[r2SCAN meta-GGA] GePt5Sc2 (Pbam), Hf substituting for Sc (Hf_Sc), 1 in 8: substitution energy = 0.71 eV
[DFT (PBEsol)] Ta3W2Ru (P4/mmm), Mn substituting for W, 1 in 8: density of states within about 0.4 eV of the Fermi level = 0.542 states/eV per atom
[HSE06 hybrid DFT] Sc3RhGaAl2Sn2, (010) film, about 12 Å thick ({10-10} on the underlying hexagonal axes), with Hf for the outermost Sc: work function = 3.88 eV
[r2SCAN meta-GGA] Al6CaCu6 (C2/m), neutral Al vacancy (V_Al) (site 2 of 3), 26-atom cell, from the pure elements: formation energy = 1.92 eV
[DFT (PBEsol)] Pt5Ni3 (P4/mmm): lattice constant a = 2.707 Å, lattice constant c = 14.63 Å
[r2SCAN+SOC] Zr2TiN (Immm): density of states within about 0.4 eV of the Fermi level = 0.680 states/eV per atom
[optB88-vdW] CoLa8Rh5 (I-4), Pd substituting for Rh (Pd_Rh) (site 1 of 2), 1 in 10 (remark: doubtful: it includes the strain energy of another functional's geometry): substitution energy = -0.28 eV
[r2SCAN meta-GGA] InGaAsSb (Cm): lattice constant a = 16.11 Å, lattice constant b = 4.302 Å, lattice constant c = 10.32 Å, β of the conventional cell = 105.9 °
[PET-OMat-S (machine-learned potential)] Ga2HfPt4Y (P-6m2): volume = 18.2 Å³ per atom
[r2SCANh] Cs2Li2Se4Ti (C222): calculated band gap = 2.93 eV
[HSE06 hybrid DFT] AgCo2Sb4 (C2/m): calculated band gap = 0.00 eV
[r2SCAN meta-GGA] MgRh4ZnGa2 (P4/mmm): volume = 13.7 Å³ per atom
[PET-MAD-S 1.6 (machine-learned potential)] La6Pd3PtGe4 (C2): bulk modulus = 59 GPa
[r2SCAN meta-GGA] Ag3Au12Ti (P4/mmm), neutral Ag vacancy (V_Ag) (site 1 of 2), 32-atom cell: mean outward shift of the defect site's first shell of neighbours = -0.046 Å, largest shift of a host atom = 0.072 Å
[HSEsol] MoTa5W6(001) surface (Immm), 6.8 Å film: work function = 4.99 eV
[TPSSh] Sb4SiSe7S (R3m): onset of strong absorption (10 per μm) = 1.993 eV, reflectance at 589 nm = 38.22 %, refractive index at 589 nm = 4.143, extinction coefficient at 589 nm = 0.612, refractive index at 193 nm = 1.123, extinction coefficient at 193 nm = 1.941
[HSE06 hybrid DFT] Bi2O2S3Sr2(010) surface (C2/m), 7.9 Å film: electron affinity = 2.28 eV
[PET-MAD-S 1.6 (machine-learned potential)] ordered Rb2Se0.5Te0.5(11-20) surface (R-3m), 5.8 Å film: surface energy = 0.22 J/m²
[r2SCAN meta-GGA] Na2Li4W3O12 (P-1): highest zone-centre vibration of the computed cell = 960.0 cm⁻¹, energy of mixing from Li2WO4 and Na2WO4 in the R-3 structure = 11.43 meV/atom
[optB88-vdW] Bi3SbTe4Y8 (R-3m), Br substituting for Te (Br_Te) (site 1 of 2), 1 in 8: density of states within about 0.4 eV of the Fermi level = 0.479 states/eV per atom
[rSCAN] Se2Sn, 2D slab: electron affinity = 5.30 eV
[rev-vdW-DF2] Cu2S3Si, (010) thin film, about 11 Å thick (on the ordered crystal's own axes): electron affinity = 4.49 eV
[HSE12s] MoSe3TeTi (P3m1), neutral antisite Te on the Ti sublattice (Te_Ti), 24-atom cell: density of states within about 0.4 eV of the Fermi level = 0.156 states/eV per atom
[HSE06 hybrid DFT] PdRh2 (P-3m1), Au substituting for Pd (Au_Pd), 1 in 9: density of states within about 0.4 eV of the Fermi level = 1.044 states/eV per atom